Computed values

Task: estimate the DFT (r2SCAN) result for an O atom (bonded to 1 In and 2 Ga; 2.78 Å from the defect) at an O vacancy holding one H (charge -1; as H on metal; the missing O was bonded to 1 Ga and 2 Zn; nearest metals Ga at 1.8 Å, Zn at 2.0 Å, Zn at 2.7 Å, Ga at 3.0 Å and Ga at 3.3 Å) in amorphous InGaZnO4 (cooled at 3 K/ps) (remark: such values missed their lab check; a learned potential made the glass; metals trap two of the electrons, and in HSE06 such forms are almost never as stable as charge +1; includes a lasting rearrangement of the glass).
Answer: C_Q(¹⁷O) 4.55 MHz and electric-field-gradient (EFG) asymmetry η 0.14